Computed values

PuO2 (space group Fm-3m), neutral O interstitial, 24-atom cell, Pu-rich by TM (remark: doubtful: it includes the strain energy of another functional's geometry) -> formation energy 5.17 eV
LaIr2Zn2B (space group #123), point defect V_La×, 24-site supercell, all Δμ = 0 relative to the elemental phases by HSE06 (remark: doubtful: it includes the strain energy of another functional's geometry) -> formation energy 3.84 eV
Sc5IrPt4 (space group #123), point defect V_Sc× (site 2 of 3), 40-site supercell, all Δμ = 0 relative to the elemental phases by r²SCAN+D3(BJ) (remark: doubtful) -> formation energy 3.03 eV
Sn3Ge7Si6 (space group #8), point defect Ge_Si× (site 6 of 6), 48-site supercell, all Δμ = 0 relative to the elemental phases by PET-OMAD-S (machine-learned potential) -> formation energy -0.06 eV
Ca2PtGe2 (space group #12), point defect V_Ca× (8-fold site), 30-site supercell, all Δμ = 0 relative to the elemental phases by r2SCAN -> formation energy 3.13 eV
Ga7AlAsSb7 (space group #160), point defect V_Sb× (site 2 of 7), 48-site supercell, all Δμ = 0 relative to the elemental phases by PBEsol (remark: doubtful) -> formation energy 2.62 eV
Ta6W5Al (space group #12), point defect V_Ta× (next to 2 Al, 6 Ta and 6 W), 24-site supercell, all Δμ = 0 relative to the elemental phases by HSE06 (remark: doubtful: it includes the strain energy of another functional's geometry) -> formation energy 4.59 eV
GeSi7 (space group #160), point defect V_Ge× (site 1 of 2), in the germanium-rich limit, using a cell of 48 atoms by r²SCAN+SOC (remark: doubtful: it includes the strain energy of another functional's geometry) -> formation energy 3.70 eV
UNi4Al (space group #216), point defect Ni_Al×, 24-site supercell, all Δμ = 0 relative to the elemental phases by r²SCAN+rVV10 -> formation energy 0.10 eV
hollandite KCr4O8, point defect V_Cr×, 26-site supercell, all Δμ = 0 relative to the elemental phases by PBEsol -> formation energy 5.23 eV
ScGe2TaO8 (space group #82), point defect V_Ge× (site 2 of 2), 24-site supercell, all Δμ = 0 relative to the elemental phases by r2SCAN -> formation energy 10.95 eV
MgCu2O4 (space group #74), point defect Li_i×, 28-site supercell, all Δμ = 0 relative to the elemental phases by r²SCAN+rVV10 (remark: doubtful: it includes the strain energy of another functional's geometry) -> formation energy -4.07 eV
Ga2AlPAs2 (space group #5), point defect Ga_i×, 48-site supercell, all Δμ = 0 relative to the elemental phases by HSE06 (remark: doubtful: it includes the strain energy of another functional's geometry) -> formation energy 3.79 eV
HfTa2NbC4 (space group #25), point defect V_Hf×, 32-site supercell, all Δμ = 0 relative to the elemental phases by r2SCAN (remark: doubtful) -> formation energy 5.64 eV
Y3Si2 (space group #127), point defect V_Y× (6-fold site), in the yttrium-rich limit, using a cell of 30 atoms by LDA -> formation energy 3.30 eV
La8AsTe4S3 (space group R-3m), neutral La vacancy (next to 1 As, 2 S and 3 Te), 32-atom cell, from the pure elements by PBEsol -> formation energy 2.91 eV
CdZn2S3 (space group #44), point defect V_S× (next to 1 Cd and 3 Zn), 30-site supercell, all Δμ = 0 relative to the elemental phases by PBEsol -> formation energy 3.35 eV
Hg2STe (space group #122), point defect F_i×, 32-site supercell, all Δμ = 0 relative to the elemental phases by PBEsol -> formation energy -1.29 eV
Sc4PtAu3 (space group #47), point defect V_Sc× (next to 8 Au), 32-site supercell, all Δμ = 0 relative to the elemental phases by r2SCAN -> formation energy 1.82 eV
Ag3Ni3TeO8 (space group #12), point defect V_O× (next to 2 Ni and 1 Te), 30-site supercell, all Δμ = 0 relative to the elemental phases by PBEsol (remark: doubtful) -> formation energy 1.58 eV
CsHgAlF6 (space group #149), point defect Hg_i×, 27-site supercell, all Δμ = 0 relative to the elemental phases by PBEsol -> formation energy 0.63 eV
MgSc3Pt2 (space group #26), point defect Pt_Mg×, 24-site supercell, all Δμ = 0 relative to the elemental phases by PBEsol -> formation energy -0.42 eV
In6GaP6Sb (space group #8), point defect Ga_In× (site 2 of 6), 42-site supercell, all Δμ = 0 relative to the elemental phases by SCAN+rVV10 (remark: doubtful: it includes the strain energy of another functional's geometry) -> formation energy -0.01 eV
In2GaAl2As5 (space group #44), point defect Li_i×, 30-site supercell, all Δμ = 0 relative to the elemental phases by HSE06 (remark: doubtful: it includes the strain energy of another functional's geometry) -> formation energy 0.63 eV